With transition-state theory on rev-vdW-DF2//r²SCAN+rVV10, we obtain for the reaction Ru(tmm)(CO)3 → Ru(tmm)(CO)2* + CO (Ru(tmm)(CO)3 = tricarbonyl(trimethylenemethane)ruthenium) at a full inhibitor layer of butanethiol (bound by BuSH + OH* → C4H9S* + H2O; 5.2 per nm²) on a-InGaZnO4 slab with 6.9 surface OH per nm² (1.16 nm² slab cell, gas phase at 10 Pa) (remark: not checked against measurements; from a constrained structure, not a true saddle; one patch of a glass that a learned potential made; the slab has a lower form; with estimated vibrations) a lg(k/s⁻¹) for the reaction starting from the adsorbed state, 250 °C of -45.7.
With DD-r²SCAN, we obtain for an Y-on-Al substitution in α-aluminium oxide (R-3c) (ground-state structure at each charge state q) (remark: not checked against measurements) an ε(+/0) − E_v of 1.38 eV, a dε(+1/0)/dP, referenced to the VBM of -9 meV/GPa and a ∂(E_CBM − ε(+1/0))/∂P of 59 meV/GPa.
With rev-vdW-DF2//r²SCAN+rVV10, we obtain for the reaction BuSH → SBu* + H* (by S-H scission; BuSH = butanethiol) on clean Mo(110) surface (simulation cell cross-section 1.12 nm²) (remark: not checked against measurements) a ΔE_r for forming the adsorbed products from the non-interacting reactants of -3.44 eV.
With transition-state theory on rev-vdW-DF2//r²SCAN+rVV10, we obtain for the reaction Ru(tmm)(CO)3 → C7H5O3Ru* + H* (by C-H scission; Ru(tmm)(CO)3 = tricarbonyl(trimethylenemethane)ruthenium) at a full inhibitor layer of (dimethylamino)trimethylsilane (bound by SiMe3(NMe2) → SiC5H14N* + ½ H2; 1.9 per nm²) on bare Ru(0001) (1.57 nm² cell, gas at 10 Pa) (remark: not checked against measurements; from a constrained structure, not a true saddle; the inhibitors move aside, over an unknown barrier; the rate leaves out the wait in a deeper state, so may be far too fast; the top may be a constrained point on the way into the layer; with estimated vibrations) a log10(net TOF / s⁻¹) at 150 °C, without competing reactions of -16.6, a log10(net TOF / s⁻¹) at 250 °C, without competing reactions of -13.7 and a log10(net TOF / s⁻¹) at 350 °C, without competing reactions of -11.7.
Calculations on the reaction [C4H10O2Si]H* + RuO4 → [C4H10O2Si]ORuO2(OH)* at a full inhibitor layer of butyltrihydroxysilane (bound by Si(nBu)(OH)3 + H* → SiC4H11O2* + H2O; 2.8 per nm²), less one molecule per cell, on a-SiO2 slab with 4.1 surface OH per nm² (simulation cell cross-section 1.45 nm²) with HSE06-D3(BJ)//r²SCAN+rVV10 (remark: not checked against measurements; one patch of a glass that a learned potential made; the slab has a lower form) yield a ΔE_r for forming the adsorbed products from the non-interacting reactants of -2.24 eV.
Calculations on an isolated system of one neutral magnesium atom and one neutral silver atom (lowest-lying state found, measured from the free-atom dissociation limit) with scalar-relativistic CCSD(T) (remark: not checked against measurements) yield an interatomic potential at 0.5 Å of 1087.3 eV, an interatomic potential at 0.6 Å of 618.8 eV, an interatomic potential at 0.7 Å of 374.5 eV, an interatomic potential at 0.8 Å of 237.1 eV, an interatomic potential at 0.9 Å of 153.8 eV and an interatomic potential at 1 Å of 99.01 eV.
Calculations on intact adsorbed Cl2 on hydroxylated monoclinic HfO2(-111), with 2.3 terminal OH and 2.3 bridging OH per nm² (coverage 0.76 per nm²) with r²SCAN on r²SCAN+rVV10 geometries yield a ΔE_vac (adsorbate-covered minus adsorbate-free surface) of 0.18 eV.
With ωB97M-V//r²SCAN+rVV10, we obtain for pyridine adsorbed on Si(111), with one CH3 on each top Si atom (coverage 0.87 × 10¹⁴ cm⁻², molecular state) (remark: not checked against measurements) a ΔE_ads (negative means binding) of -0.38 eV.
Calculations on a free-standing (100) nanofilm (thickness 0.38 nm) of metallic rhodium (Fm-3m) (2-layer slab) with PBEsol on rescaled r²SCAN geometries (remark: not checked against measurements) yield an energy ΔE above the bulk crystalline phase (T = 0 K) of 1.262 eV per atom and an excess energy per unit nominal surface area at 0 K of 2.83 J/m^2.
Calculations on an O atom (neighbours Ga at 1.87 Å (which has 4 O), Ga at 1.88 Å (5 O), Ga at 1.89 Å (4 O); 2.4 Å from the defect) at an O vacancy (charge 0; the missing O was bonded to 4 Ga; nearest metals Ga at 1.5 Å, Ga at 1.8 Å, Ga at 2.3 Å, Ga at 2.3 Å and Ga at 3.4 Å) in non-crystalline Ga2O3 with r2SCAN (remark: not checked against measurements; a learned potential made the glass; with the core hole its sign may differ) yield an initial-state contribution to the O 1s binding energy shift from the average over O atoms in the defect-free film of 0.46 eV and an O 1s binding energy shift in the initial-state approximation, relative to the same atom without the defect of 0.67 eV.
Calculations on gaseous RhF4 (name: rhodium tetrafluoride) with PBE0-D3(BJ)//ωB97X-D3(BJ) (remark: not checked against measurements; a ground state's spin is unsure) yield an adiabatic IP of 12.42 eV.